DFT (r2SCAN) run on InGaMgO4 in R3m, (11-20) surface, 8.4 Å film finished: calculated bandgap = 2.3 eV
GLLB-SC run on lonsdaleite (C) in P63/mmc finished: calculated bandgap = 4.6 eV; vs measured: C (diamond II, Fd-3m): band gap 5.47 eV
hybrid DFT (HSE06) run on YSb, (001) film, about 9 Å thick, with Sc for the outermost Y finished: calculated bandgap = 0.0 eV
DFT (r2SCAN) run on B4CoLu2Ru5 in Cmmm finished: calculated bandgap = 0.0 eV
DFT (r2SCAN) run on AsGa, (110) facet, film thickness 10.2 Å finished: calculated bandgap = 1.1 eV; vs measured: bulk AsGa (zincblende, F-43m): band gap 1.43 eV
LAK run on AgAl3 in Pm-3m finished: calculated bandgap = 0.0 eV
r²SCAN+D3(BJ) run on As2Ga2In3P3 in R3m, (11-20) facet, film thickness 6.1 Å finished: calculated bandgap = 0.7 eV
HSEsol run on InO7ScSi2 in C2 finished: calculated bandgap = 5.4 eV